Calculated properties

With DFT-HSE06, we obtain for the (100) surface of Ir3Zn7 in C2/m (20.0 Å film) a calculated band gap of 0.00 eV.

Calculations on Al3PtCo2 in P4/mmm, No. 123 with DFT-HSE06 yield a calculated band gap of 0.00 eV.

Calculations on BiCu2O4 in I4_1/a, No. 88 with HSE03 yield a calculated band gap of 0.00 eV.

With HISS+SOC, we obtain for the NiAuSb(110) surface in F-43m, No. 216 (6.4 Å thick layer) a calculated band gap of 0.00 eV.

With DFT-HSE06, we obtain for the VNb2Ta3C6(010) surface in C2/m, No. 12 (9.3 Å thick layer) a calculated band gap of 0.00 eV.

With DFT-HSE06, we obtain for NbTaTi2N4 in I4/mmm, No. 139 a calculated band gap of 0.00 eV.

With DFT-HSE06, we obtain for VO in R-3m, No. 166 a calculated band gap of 0.00 eV.

Calculations on the NiEr2BaO5(100) surface in Immm, No. 71 (3.7 Å thick layer) with DFT-HSE06 yield a calculated band gap of 3.34 eV.